First-principles data

r2SCAN+U predicts that K2NiTeO6 (P-3m1) has a net magnetic moment μ of 0.00 μB per atom.

PBEsol gives RhZr24O47 (P1) a density of 5.99 g/cm³ and a decomposition energy ΔE_d (compound minus competing phases) of 56 meV atom⁻¹.

r2SCAN predicts that the (21-30) surface plane of Zr3WOs3 (R-3, No. 148) has a specific surface energy of 2.60 J/m².

r2SCAN gives the (001) surface of NaSc7Ta2C6Cl6 (C2/m) a vacuum work function of 1.70 eV.

r2SCAN predicts that the (10-10) surface of Nb5GaGe3 (P63/mcm) has a specific surface energy of 1.81 J/m².

r2SCAN predicts that the (010) surface plane of Ni2PtGa3 (P212121, No. 19) (no spin) has a specific surface energy of 1.38 J/m².

HSE06 predicts that Ga2AlRhO6 (P21/m, No. 11) has a net magnetic moment μ of 0.00 μB per atom.

r2SCANh gives SrZn15S16 (Pmn21) a density of 4.03 g/cm³ and a decomposition energy ΔE_d (compound minus competing phases) of 37 meV atom⁻¹.